Compound  Space group  Method  ΔHf [eV per atom]
KBOS  Cmc21, No. 36  r2SCAN+rVV10  -1.77